an extra Ag atom in amorphous LaAlO3, charge -1, Fermi level at mid-gap, mean over cells' lowest sites | DD-PBE0 on r2SCAN geometries (remark: not checked against measurements; a learned potential made the glass) | solution energy with a gas-phase Ag atom as reference 1.34 eV
W (space group Im-3m), Sb on W's site | PBEsol on r2SCAN geometries (remark: not checked against measurements) | Sb defect formation energy (reference: elemental bulk Sb) 1.90 eV
molybdenum monocarbide (space group P-6m2, no. 187), Os on the C site ($\mathrm{Os_{C}}$), element-rich limits at μ$_{i}$ = μ$_{i}$(pure element) or where a vacancy formation energy reaches zero, other compounds neglected | RPBE on r2SCAN geometries (remark: not checked against measurements) | defect formation energy of dissolved Os, Mo-rich chemical potentials, bulk Os reference 6.80 eV | defect formation energy of dissolved Os, C-rich chemical potentials, bulk Os reference 7.17 eV
dimolybdenum nitride (space group I4$_{1}$/amd, no. 141), Os on the Mo site ($\mathrm{Os_{Mo}}$) | optB86b-vdW on r2SCAN geometries (remark: not checked against measurements; the host's order may not be its lowest; the perfect host can distort, which makes this less sure; may not be converged with the cell's size) | heat of solution of osmium (references: bulk Os and bulk Mo) 1.31 eV
hafnium(III) nitride (space group Fm-3m, no. 225), Ga on the Hf site ($\mathrm{Ga_{Hf}}$), element-rich limits at μ$_{i}$ = μ$_{i}$(pure element) or where a vacancy formation energy reaches zero, other compounds neglected | RPBE on r2SCAN geometries (remark: not checked against measurements) | defect formation energy of dissolved Ga, Hf-rich chemical potentials, bulk Ga reference 3.72 eV | defect formation energy of dissolved Ga, N-rich chemical potentials, bulk Ga reference 2.95 eV
niobium diboride (space group P6/mmm, no. 191), Pd on the B site ($\mathrm{Pd_{B}}$) | optB86b-vdW on r2SCAN geometries (remark: not checked against measurements) | heat of solution of palladium (references: bulk Pd and bulk B) 2.32 eV
tantalum nitride Ta$_{5}$N$_{6}$ (space group P6$_{3}$/mcm, no. 193), In on the Ta site ($\mathrm{In_{Ta}}$), lowest-energy inequivalent site | optB86b-vdW on r2SCAN geometries (remark: not checked against measurements) | heat of solution of indium (references: bulk In and bulk Ta) 3.60 eV
tantalum nitride Ta$_{4}$N$_{3}$ (space group I4/mmm, no. 139), Ni interstitial ($\mathrm{Ni_{i}}$), NaCl-derived structure with ordered structural vacancies | PBEsol on r2SCAN geometries (remark: not checked against measurements) | Ni defect formation energy (reference: elemental bulk Ni) 2.20 eV
Ta interstitial in a-Si$_{3}$N$_{4}$, charge +4, Fermi level at the gap centre, ⟨lowest-energy site⟩ averaged over the simulation cells | HSE06 on r2SCAN geometries (remark: not checked against measurements; a learned potential made the glass; the guest binds to a flaw of the glass in some cells) | solution energy with a gas-phase Ta atom as reference -3.19 eV
iridium monosilicide (space group Pnma, no. 62), In on the Ir site ($\mathrm{In_{Ir}}$), element-rich limits at μ$_{i}$ = μ$_{i}$(pure element) or where a vacancy formation energy reaches zero, other compounds neglected | RPBE on r2SCAN geometries (remark: not checked against measurements) | defect formation energy of dissolved In, Ir-rich chemical potentials, bulk In reference 1.88 eV | defect formation energy of dissolved In, Si-rich chemical potentials, bulk In reference 0.55 eV
Ni-Al compound Ni$_{2}$Al$_{3}$ (space group P-3m1, no. 164), Cr on the Al site ($\mathrm{Cr_{Al}}$), most stable of the symmetry-inequivalent sites, chemical-potential limits from the pure elements or the onset of spontaneous vacancies, other compounds neglected | optB86b-vdW on r2SCAN geometries (remark: not checked against measurements) | defect formation energy of dissolved Cr, Ni-rich chemical potentials, bulk Cr reference 1.10 eV | defect formation energy of dissolved Cr, Al-rich chemical potentials, bulk Cr reference 2.13 eV
niobium(III) nitride (space group P-6m2, no. 187), Ge on the Nb site ($\mathrm{Ge_{Nb}}$) | RPBE on r2SCAN geometries (remark: not checked against measurements) | heat of solution of germanium (references: bulk Ge and bulk Nb) 4.30 eV
divanadium nitride (space group P-31m, no. 162), Ta on the vanadium site ($\mathrm{Ta_{V}}$), element-rich limits at μ$_{i}$ = μ$_{i}$(pure element) or where a vacancy formation energy reaches zero, other compounds neglected | PBEsol on r2SCAN geometries (remark: not checked against measurements) | defect formation energy of dissolved Ta, V-rich chemical potentials, bulk Ta reference 0.48 eV | defect formation energy of dissolved Ta, N-rich chemical potentials, bulk Ta reference -1.21 eV
B interstitial in a-Ta$_{50}$N$_{32}$O$_{18}$, relaxed from the largest voids, site-averaged | PBEsol on r2SCAN geometries (remark: not checked against measurements; a learned potential made the glass; the glass settled further at some sites) | formation energy in the B-rich limit (bulk B reference) 0.09 eV
Sc-Al compound ScAl (space group Pm-3m, no. 221), Au on the Sc site ($\mathrm{Au_{Sc}}$) | optB86b-vdW on r2SCAN geometries (remark: not checked against measurements) | heat of solution of gold (references: bulk Au and bulk Sc) 0.33 eV
Os-Al compound OsAl (space group Pm-3m, no. 221), Zr on the Os site ($\mathrm{Zr_{Os}}$), element-rich limits at μ$_{i}$ = μ$_{i}$(pure element) or where a vacancy formation energy reaches zero, other compounds neglected | optB86b-vdW on r2SCAN geometries (remark: not checked against measurements) | defect formation energy of dissolved Zr, Os-rich chemical potentials, bulk Zr reference 0.15 eV | defect formation energy of dissolved Zr, Al-rich chemical potentials, bulk Zr reference -0.59 eV
an extra Na atom in amorphous Ru46W28N26, relaxed from the largest voids, mean over sites | RPBE on r2SCAN geometries (remark: not checked against measurements; a learned potential made the glass; the glass settled further at some sites) | formation energy in the Na-rich limit (bulk Na reference) 0.82 eV
tantalum(IV) carbide (space group Fm-3m, no. 225), Sn on the C site ($\mathrm{Sn_{C}}$) | DFT-r2SCAN (remark: not checked against measurements) | solution energy of Sn relative to bulk Sn and diamond 8.80 eV
an extra Li atom in amorphous TiB2, relaxed from the largest voids, mean over sites | PBEsol on r2SCAN geometries (remark: not checked against measurements; a learned potential made the glass; the glass settled further at some sites) | formation energy in the Li-rich limit (bulk Li reference) -0.33 eV
an extra Ag atom in amorphous SiO2 of ordinary density, built by bond switching, charge 0, mean over cells' lowest sites | DD-PBE0 on r2SCAN geometries (remark: not checked against measurements; the glass is a bond-switching model) | solution energy with a gas-phase Ag atom as reference 0.11 eV
vanadium(III) nitride (space group P-6m2, no. 187), Nb on the vanadium site ($\mathrm{Nb_{V}}$), element-rich limits at μ$_{i}$ = μ$_{i}$(pure element) or where a vacancy formation energy reaches zero, other compounds neglected | DFT-r2SCAN (remark: not checked against measurements) | defect formation energy of dissolved Nb, V-rich chemical potentials, bulk Nb reference 0.67 eV | defect formation energy of dissolved Nb, N-rich chemical potentials, bulk Nb reference -2.04 eV
RuAl (space group Pm-3m), Zr on Ru's site | PBEsol on r2SCAN geometries (remark: not checked against measurements) | heat of solution of zirconium (references: bulk Zr and bulk Ru) 0.49 eV
CaMgSi$_{2}$O$_{6}$ in the amorphous state, one triplet O2 molecule, most stable location in one simulation box, center-to-nearest-atom distance in undisturbed glass: 2.45 Å, shortest O···O contact: 2.63 Å | r2SCAN+rVV10 (remark: not checked against measurements; a learned potential made the glass; the search can miss sites where the gas takes an electron or reacts) | solution energy (relative to the free gas, negative if bound) -0.08 eV | zero-point energy correction to the solution energy 0.04 eV
molybdenum monophosphide (space group P-6m2, no. 187), Nb on the Mo site ($\mathrm{Nb_{Mo}}$) | optB86b-vdW on r2SCAN geometries (remark: not checked against measurements) | heat of solution of niobium (references: bulk Nb and bulk Mo) -0.59 eV